First-principles data

At the PBEsol level, U2CoS5 (C2/c) (+1.5% (001) biaxial strain) shows a volume per atom of 17.8 Å3/atom.